{"compound": "phenakite (Be2SiO4)", "method": "r2SCAN", "density ρ [g/cc]": 2.97, "energy above the convex hull of competing phases [meV/atom]": -15, "cohesive energy of the solid [eV/atom]": 6.39, "experiment": "density = 2.95 g/cm³ (phenakite, specific gravity)"}
{"compound": "alpha-Se4N4", "method": "HSE06", "theoretical band gap [eV]": 2.73}